Simulation summary

| Crystal | Space group | Method | Shear modulus of elasticity [GPa] | Young's modulus of elasticity [GPa] | Poisson's ratio σ | Mass density [g/cm³] | B [GPa] | Universal anisotropy index A^U |
|---|---|---|---|---|---|---|---|---|
| CoGe<sub>4</sub>Ni | R-3m, rhombohedral | r2SCAN meta-GGA | 46.4 | 124 | 0.34 | 7.60 | 130 | 0.07 |
| CaGa<sub>6</sub>Y<sub>2</sub> | P6/mmm, hexagonal | r2SCAN meta-GGA | 55.1 | 132 | 0.19 | 5.49 | 68.8 | 0.25 |
| C<sub>2</sub>H<sub>8</sub>Co<sub>3</sub>O<sub>10</sub>S<sub>2</sub> | P2<sub>1</sub>/c, monoclinic | r2SCAN+rVV10 | 26.3 | 66.2 | 0.26 | 3.14 | 41.9 | 0.80 |
| Ba<sub>9</sub>La<sub>2</sub>S<sub>12</sub> | C2/m, monoclinic | r2SCAN+rVV10 | 24.6 | 62.6 | 0.27 | 4.23 | 45.7 | 0.80 |